MgHgBr2 in R-3m was studied in r2SCAN+rVV10, where its absolute value of the nuclear quadrupole coupling constant of mercury equals 30.3 MHz and its highest ν_NQR(Hg) equals 15.1 MHz. Within r2SCAN meta-GGA, NiRh6Ir2 in P-1 is found to have an absolute value of the nuclear quadrupole coupling constant of iridium of 54.4 MHz and a highest ν_NQR(Ir) of 28.1 MHz. Within r2SCAN meta-GGA, Ca2CuAu in Amm2 is found to have an absolute value of the nuclear quadrupole coupling constant of gold of 207 MHz and a highest ν_NQR(Au) of 112 MHz. BaCaZn in I4mm was studied in r2SCAN meta-GGA, where its absolute value of the nuclear quadrupole coupling constant of calcium equals 1.37 MHz, its highest ν_NQR(Ca) equals 0.294 MHz, its zinc electric field gradient (V_zz) equals 1.00 ×10²¹ V/m², its asymmetry parameter of the electric field gradient at Zn equals 0.00, its absolute value of the nuclear quadrupole coupling constant of zinc equals 2.95 MHz and its highest ν_NQR(Zn) equals 0.884 MHz. Within r2SCAN+rVV10, BiHgI in C2/m is found to have an absolute value of the nuclear quadrupole coupling constant of mercury of 228 MHz and a highest ν_NQR(Hg) of 131 MHz. Within r2SCAN meta-GGA, TiNi4Ir in C2/m is found to have an absolute value of the nuclear quadrupole coupling constant of iridium of 205 MHz and a highest ν_NQR(Ir) of 105 MHz. SrIr2In3 in Cmcm was studied in r2SCAN meta-GGA, where its absolute value of the nuclear quadrupole coupling constant of iridium equals 316 MHz and its highest ν_NQR(Ir) equals 159 MHz. Within r2SCAN meta-GGA, Hg2OsF8 in P-1 is found to have an absolute value of the nuclear quadrupole coupling constant of osmium of 359 MHz and a highest ν_NQR(Os) of 189 MHz. Within r2SCAN meta-GGA, Sc3IrGa3Sn2 in P-62m is found to have an absolute value of the nuclear quadrupole coupling constant of iridium of 53.6 MHz and a highest ν_NQR(Ir) of 26.8 MHz. La2Rh3AuSn4 in P-4m2 was studied in r2SCAN meta-GGA, where its absolute value of the nuclear quadrupole coupling constant of gold equals 53.6 MHz and its highest ν_NQR(Au) equals 26.8 MHz. RbAu(SO4)2 in P-1 was studied in r2SCAN meta-GGA, where its absolute value of the nuclear quadrupole coupling constant of gold equals 102 MHz and its highest ν_NQR(Au) equals 52.2 MHz. Within r2SCAN meta-GGA, Mg4IrAu2 in R-3m is found to have an absolute value of the nuclear quadrupole coupling constant of gold of 71.6 MHz and a highest ν_NQR(Au) of 35.8 MHz.